Computed values

Crystal & Symmetry & System & Functional & Voronoi spin population of the atom [electrons] \\
\hline
monoclinic HfO2 & P21/c & Si on Hf's site next to Ti on Hf's site, charge -1, spin 1/2, about C1 symmetry, nucleus: Hf with 7 O at 2.05 to 2.25 Å, 3.33 Å from the atom with the most spin & DD-PBE0 on HSE06 geometries & 0.003 \\